First-principles data

At the r²SCAN+rVV10 level, CsCaVS₄ (cesium calcium vanadium sulfide) in #11 shows a gap slope with pressure of -60.8 meV/GPa, a calculated gap slope with log volume of 1.31 eV, a calculated least direct gap slope with log volume of 0.55 eV and a hydrostatic bulk modulus of 21.5 GPa.
At the r2SCAN level, Ra₂Ru₇O₁₈ (radium ruthenium oxide) in #2 shows a calculated least direct gap of 0.24 eV and a calculated band gap with spin-orbit coupling of 0.20 eV.
At the r2SCAN level, FeNi₂B (iron nickel boride) in #62 shows a mean Bader basin volume (Fe) of 9.9 Å³, a mean Bader basin volume (Ni) of 10.3 Å³ and a mean Bader basin volume (B) of 7.5 Å³.
According to r2SCAN, Hf₃PN₆ in #36 has an absorption of a small sphere in water (400 to 700 nm) of 6.4 μm²/μm³ and an absorption of a small sphere in water (700 to 1350 nm) of 10 μm²/μm³.